Computed values

bare Ru(0001), ordered monolayer of the phosphonic acid C11H25O3P (R-PO(OH)2 → RPO3H* + ½ H2, R = undecyl), 3.17 molecules per nm², 1 per cell | rev-vdW-DF2 (remark: this kind of calculation missed its lab check; such tilts were far too large) | tail tilt angle θ from the surface normal: 58 deg
a-In–Ga–Zn–O with cation ratio In:Ga:Zn = 10:1:1, In atom (neighbours O at 1.97, 2.09, 2.10, 2.23 and 2.33 Å; nearest metal In at 3.13 Å; 2.97 Å from the defect) at interstitial H (charge 0; as H on metal; nearest metals Zn at 1.8 Å, In at 2.4 Å, Ga at 2.7 Å, In at 3.0 Å and Ga at 3.1 Å) | LAK on r2SCAN geometries (remark: a learned potential made the glass; this form is never the stable one in HSE06) | s-projected atomic spin population (PAW sphere): -0.001 electrons | p contribution to the atom's net spin in its projector augmented-wave (PAW) sphere: -0.002 electrons | on-site d spin population (PAW sphere): -0.001 electrons
a-InGaZnO4 at a low density of 5.53 g/cm³, O atom (bonded to 2 Ga and 1 Zn; 3.09 Å from the defect) at an O vacancy holding one H (charge -1; as H on metal; the missing O was bonded to 1 In, 1 Ga and 2 Zn; nearest metals Ga at 1.9 Å, Zn at 2.0 Å, In at 2.2 Å, Zn at 2.7 Å and Ga at 3.5 Å) | r2SCAN meta-GGA (remark: not checked against measurements; a learned potential made the glass; it may ionize in a larger cell; metals trap two of the electrons, and in HSE06 such forms are almost never as stable as charge +1; without the cell's charged background, about 0.2 eV higher per unit of positive charge; with the core hole its sign may differ) | O 1s BE shift (initial state only) vs. mean O BE of the defect-free film: 0.20 eV | defect-induced initial-state shift in the O 1s binding energy of the same atom: 0.07 eV
oxidative addition Ru(CO)4(g) + CH4(g) → RuH(CH3)(CO)4(g) | transition-state theory with Eckart tunneling on PBE0-D3(BJ)//ωB97X-D3(BJ) (remark: the same calculation in ωB97M-V missed its lab check on rates; may be far slower at low pressure) | log₁₀ of the second-order rate constant (cm³ molecule⁻¹ s⁻¹) in the infinite-pressure limit at 100 °C: -21.2 | log₁₀ of the second-order rate constant (cm³ molecule⁻¹ s⁻¹) in the infinite-pressure limit at 200 °C: -19.5 | log₁₀ of the second-order rate constant (cm³ molecule⁻¹ s⁻¹) in the infinite-pressure limit at 300 °C: -18.3 | log₁₀ of the second-order rate constant (cm³ molecule⁻¹ s⁻¹) in the infinite-pressure limit at 400 °C: -17.5
Bi4I [C2/m, monoclinic], r2SCAN-relaxed structure, b < c < a | LAK + Boltzmann transport with a constant mean free path (remark: not checked against measurements; without dispersion, so weakly bound layers or chains may lie too far apart) | transverse orbital magnetoresistance Δρ/ρ at Bλ = 100 T nm (averaged over three axes): 4.3 % | transverse orbital magnetoresistance Δρ/ρ at Bλ = 1000 T nm (averaged over three axes): 97 % | orbital contribution to the longitudinal magnetoresistance at Bλ = 100 T nm, averaged over x, y and z: 2.9 % | orbital contribution to the longitudinal magnetoresistance at Bλ = 1000 T nm, averaged over x, y and z: 53 %
amorphous oxide of Ga and Zn in the atomic ratio 5:1, O atom (neighbours Ga at 1.96 Å (which has 4 O), Ga at 1.96 Å (5 O), Ga at 2.01 Å (5 O), Ga at 2.12 Å (4 O); 2.38 Å from the defect) at an O vacancy (charge +1; the missing O was bonded to 2 Ga and 1 Zn; nearest metals Ga at 1.6 Å, Ga at 1.7 Å, Zn at 2.2 Å, Ga at 2.9 Å and Ga at 3.2 Å) | r2SCAN meta-GGA (remark: not checked against measurements; a learned potential made the glass; this form is never the stable one in HSE06) | A_iso(¹⁷O): -154 MHz | principal ¹⁷O hyperfine coupling constant of smallest magnitude: -132 MHz | intermediate-magnitude ¹⁷O A-tensor principal component: -133 MHz | principal ¹⁷O hyperfine coupling constant of largest magnitude: -197 MHz
glassy Ga2O3, O atom (bonded to 3 Ga; 3.09 Å from the defect) at interstitial H (charge +1; as a hydroxyl; nearest metals Ga at 2.4 Å, Ga at 2.5 Å, Ga at 2.8 Å, Ga at 3.3 Å and Ga at 3.3 Å) | LAK on r2SCAN geometries (remark: such values missed their lab check; a learned potential made the glass; includes a lasting rearrangement of the glass) | nuclear quadrupole coupling constant C_Q of ¹⁷O: 5.03 MHz
gaseous IrI2, name: iridium diiodide | CCSD(T)//ωB97X-D3(BJ) (remark: not checked against measurements; probably a little low, as the bonds to iodine come out too short) | E(neutral) − E(anion) with both at the neutral equilibrium geometry: 3.16 eV | negative-ion vertical detachment energy: 3.30 eV
non-crystalline SiO2 carrying 4.1 Si-CH3 terminations per nm² of surface, C atom (in C5H2F6O2; bonded to 3 F and C; one of 2 alike) of reacted hexafluoroacetylacetone (enol) (turned into C6H5F6O2 (with CH3 from the slab, on Si)), adsorption density 0.69 nm⁻² | r2SCAN ΔSCF on r2SCAN+rVV10 geometries (remark: its lab check passed, but had no case like this; one small patch, and a learned potential made the glass; other products may be lower) | C 1s core-electron binding energy (CEBE) from the adsorbate-free substrate's vacuum level on a scale anchored to one measured line: 297.40 eV
TiBr4* + AlCl2* -> AlBrCl2* + TiBr3* on γ-TiAl(110) with Al termination | rev-vdW-DF2 (remark: this method puts whole depositions too far uphill) | energy of reaction with all species adsorbed separately: 0.17 eV
exchange reaction InF3(g) + Si2H6(g) → InHF2(g) + SiH3SiH2F(g) | r2SCAN-D4//ωB97X-D3(BJ) (remark: not checked against measurements) | activation enthalpy at 298 K relative to the separated reactants on the singlet surface: -17.2 kJ/mol
CH3CHCH/C54-TiSi2(131) (Si/Ti-terminated, axis convention a < b < c) | r2SCAN+rVV10//rev-vdW-DF2 (remark: the same calculation in rev-vdW-DF2 missed its lab check) | formation energy ΔE_f with respect to gaseous CH4 and H2: 1.95 eV
Au adatom on suspended single-layer 1H-MoS2 with a single Re_Mo substitution, at its adsorption site | r2SCAN+rVV10 | net atomic charge of Au from Bader analysis: -0.12 e | Hirshfeld magnetic moment of Au: 0.00 μ_B | net magnetic moment (spin): 0 μ_B | r_min(Au–S): 2.61 Å
Si(100)-(2×1):Cl with one Cl per dimer atom, Si2H6 adsorbed, 10 Pa gas pressure, 1.18 nm² cell | transition-state theory on HSE06-D3(BJ)//r2SCAN+rVV10 (remark: not checked against measurements; a lower, reacted state exists) | log10 of the equilibrium fractional coverage of the molecular (non-dissociated) precursor state at 250 °C, ignoring its reactions: -8.4
single Zn atom on freestanding pristine monolayer 1H-MoSe2 | HSE06+rVV10 on r2SCAN+rVV10 geometries (remark: the same calculation in r2SCAN+rVV10 missed its lab check) | E_bind at the most favourable binding site, free-atom reference, positive when bound: 0.23 eV | transition-state energy relative to the isolated atom, for passage through the sheet: 3.06 eV
α-alumina, vacancy–chlorine complex (VAl–ClO), charge +1, spin 1/2, about C1 symmetry, nucleus: Al with 6 O at 1.81 to 2.01 Å, 1.92 Å from the atom with the most spin | r2SCAN on HSE06 geometries (remark: the ground state is unsure) | ²⁷Al quadrupolar coupling constant: -4.97 MHz | Voronoi spin population of the atom: -0.005 electrons
a-In–Ga–Zn–O with cation ratio In:Ga:Zn = 1:1:2, In atom (bonded to 5 O; to 6 O without the defect; 3.28 Å from the defect) at an O vacancy (charge +2; the missing O was bonded to 2 In and 2 Zn; nearest metals Zn at 1.7 Å, In at 2.6 Å, Ga at 3.0 Å, Zn at 3.1 Å and Zn at 3.2 Å) | r2SCAN meta-GGA (remark: such values missed their lab check, which had only other elements; a learned potential made the glass; includes a lasting rearrangement of the glass) | ¹¹⁵In NQCC (C_Q): 191 MHz | asymmetry parameter η of the electric field gradient tensor: 0.51
gaseous AlCl2(NiPr2)⁺, doublet, cation of: dichloro(diisopropylamido)aluminium | ωB97X-D3(BJ) | zero-point energy: 5.408 eV
vacuum-separated HfO2 (101) slab containing 6 cation planes and constructed from the non-centrosymmetric orthorhombic structure (space group Pca2_1), polar c axis, bare surfaces | r2SCAN+rVV10 (remark: not checked against measurements; includes the effect of the field from its faces' net charge; it may have no barrier to the lower form; only metastable) | excess normal force per unit width per face along the 5.01 Å cell edge (positive in tension): -2.07 N/m | surface excess stress per side of the slab, at right angles to the 5.01 Å cell axis (negative if compressive): 4.44 N/m | magnitude of the excess shear force per unit length per face along the 5.01 Å cell edge: 0.02 N/m
polar orthorhombic (Pca21) HfO2 with Sn on 3.12% of the cation sites and uncompensated vacancies on 3.12% of the O sites, stress-free, one quasi-random Hf31SnO62 cell, uniform polarization reversal through the tetragonal structure | r2SCAN+rVV10 | average displacement of the anions with respect to the cations: 0.510 Å | path-averaged dynamical charge of the anion: -2.10 e
clean Si0.75Ge0.25(001)-2×1, strained to the lattice of Si (−1.0%), reaction Si2H6(g) → Si2H5* + H* (dissociative adsorption; Si2H5 goes to the Ge atom and H to the Si atom) at the two atoms of one dimer (bare Si and bare Ge), 2.36 nm² cell | r2SCAN+rVV10 (remark: one random arrangement of the alloy) | R(Si-Ge) in the transition-state geometry, new bond: 2.84 Å | R(H-Si) in the transition-state geometry, new bond: 1.58 Å | transition-state interatomic distance of the Si–H bond broken in the reaction: 1.79 Å | lower bound on the imaginary frequency of the transition state: 115 cm-1
the reaction SiH2OC(CH3)(CHC(CH3)(O))* → acac* + SiH2* on Ni(111), acac: acetylacetonate | r2SCAN+rVV10//rev-vdW-DF2 (remark: the same calculation in rev-vdW-DF2 missed its lab check; the saddle has no imaginary mode on a rigid slab) | activation energy (E_a) relative to the adsorbed reactant state: 0.50 eV
4H-SiC(0001), with one OH on each top Si atom, ordered monolayer of the silanetriol C8H20O3Si (O-H* + R-Si(OH)3 → O-Si(OH)2R* + H2O, R = octyl), molecular coverage 3.49 nm⁻², 2 per periodic cell | BEEF-vdW on rev-vdW-DF2 geometries (remark: not checked against measurements; on the hexagonally stacked one of this polytype's two terraces; the silanes aren't cross-linked) | reaction energy per molecule relative to the uncoated surface and gas-phase molecules (negative = favorable): -0.53 eV
the gas-phase dissociative ionization e⁻ + GaMe3(NHMe2) → GaMe2(NHMe2)⁺ + CH3 + 2 e⁻ | PBE0-D3(BJ)//ωB97X-D3(BJ) (remark: not checked against measurements) | thermochemical threshold at 0 K: 7.98 eV